DFT results

the reaction CH3C* → CH3* + C* on Ni/Si-terminated NiSi(010) (axes b < a < c) by optB88-vdW//rev-vdW-DF2 (remark: not checked against measurements) => reaction energy at infinite separation of the adsorbed species 0.12 eV
wurtzite AlN, vanadium-on-aluminum substitution, total magnetic moment 2 μB for q = 0 and 3 μB for q = -1 by DFT (r2SCAN) (remark: such barriers missed their lab check, and real ones can be far lower) => classical electron capture barrier at charge 0 from the configuration coordinate diagram 0.00 eV, Marcus activation energy for electron capture by the defect in charge state 0 0.00 eV
gas-phase reaction between Zn(CH3)2 and atomic Cl yielding Zn(CH2)(CH3) and HCl by abstraction by PBE0-D3(BJ)//ωB97X-D3(BJ) (remark: the same calculation in ωB97M-V missed its lab check on activation energies; the saddle lies below the separated products) => activation enthalpy at 298 K relative to the separated reactants on the doublet surface -41.8 kJ mol⁻¹
anatase TiO2, bismuth-on-titanium substitution (Bi_Ti), total magnetic moment 0 μB for q = +1 and 1 μB for q = 0 by HISS (remark: one charge is never the lowest (negative U)) => mass-weighted displacement ΔQ between charge states +1 and 0 1.48 amu^½ Å, max. atomic displacement, +1/0 0.13 Å